Calculated properties

Cu$_2$Cd Laves phase in P6$_3$/mmc (crystal structure from r2SCAN) was studied in DFT-HSE06, where its mean Fermi velocity equals 11.6 ×10⁵ m/s. the reaction (Cp)* → CHCHCHCHCH* on Mo(110) was studied in rev-vdW-DF2 (remark: this method missed its lab check), where its activation barrier from the adsorbed reactant equals 0.63 eV. perovskite SrHfO$_3$ with 1 Sr replaced by Mg in a supercell of 8 formula units (stress-free, space group Pm, pseudocubic axes a ≤ b ≤ c) was studied in DFT (LDA) (remark: the same calculation in r2SCAN+rVV10 missed its lab check), where its soft-mode frequency along a equals 94 cm-1, its soft-mode frequency along b equals 191 cm-1, its soft-mode frequency along c equals 189 cm-1, its soft-mode share of the ionic permittivity along a equals 0.10, its soft-mode share of the ionic permittivity along b equals 0.25 and its soft-mode share of the ionic permittivity along c equals 0.13. Within r2SCAN ΔSCF on r2SCAN+rVV10 geometries, a Cl atom (bonded to Zr, and to 2 Ru of the surface; one of 2 alike) of intact adsorbed ZrCl4 on clean Ru(0001) (coverage = 0.99/nm2) (remark: not checked against measurements) is found to have a core-level Cl 2p3/2 binding-energy shift (relative to Cl bonded to Zr in gaseous ZrCl4, after adding the adsorbate-free surface's work function) of -1.92 eV, an initial-state part of the Cl 2p3/2 shift (relative to Cl bonded to Zr in gaseous ZrCl4, after adding the adsorbate-free surface's work function) of 0.82 eV and a final-state (screening) part of the Cl 2p3/2 shift (relative to Cl bonded to Zr in gaseous ZrCl4, after adding the adsorbate-free surface's work function) of -2.74 eV.